ZnIr2Ge in Fm-3m by DFT (PBEsol) → formation energy per atom -0.20 eV per atom
AuAlSnSe4 in I-4 by DFT (PBEsol) → formation energy per atom -0.40 eV per atom
Zr2Pt3Pd3 in Pmmm by r2SCAN meta-GGA → formation energy per atom -1.00 eV per atom
Ta2P3 in C2/m by DFT (PBEsol) → formation energy per atom -0.64 eV per atom
Mn6Bi2P in P-62m by r2SCAN meta-GGA → formation energy per atom -0.05 eV per atom
Hf2PtNiSi4 in Pm by r2SCAN meta-GGA → formation energy per atom -0.59 eV per atom
Mg4Pt3Cd in P4/mmm by vdW-DF-cx (remark: doubtful: it includes the strain energy of another functional's geometry) → formation energy per atom -0.66 eV per atom
Hg5ZnSe5Te in Pmm2 by SevenNet-l3i5 (machine-learned potential) → formation energy per atom -0.26 eV per atom
ZnHg2S2Se in C2 by r2SCAN meta-GGA (remark: doubtful: it relaxed to a cell whose proportions differ from the given one's by over 8%) → formation energy per atom -0.41 eV per atom
Mg2Sc2Nb in I4/mmm by revTPSS (remark: doubtful: it includes the strain energy of another functional's geometry) → formation energy per atom 0.04 eV per atom
Ti2Ag3 in I4/mmm by PET-OMat-S (machine-learned potential) → formation energy per atom 0.08 eV per atom
BeSnPSb in Cc by DFT-LDA (remark: doubtful: it includes the strain energy of another functional's geometry) → formation energy per atom -0.07 eV per atom
Y3PdMg2 in P4/mmm by r2SCAN meta-GGA → formation energy per atom -0.38 eV per atom
LaMo2Si2C in P4/mmm by r2SCAN+rVV10 (remark: doubtful: it includes the strain energy of another functional's geometry) → formation energy per atom -0.54 eV per atom
Mg2AsN3 in Cmc21 by LAK (remark: doubtful: it includes the strain energy of another functional's geometry) → formation energy per atom -0.68 eV per atom
LaCdPO in R-3m by WC (remark: doubtful: it includes the strain energy of another functional's geometry) → formation energy per atom -1.90 eV per atom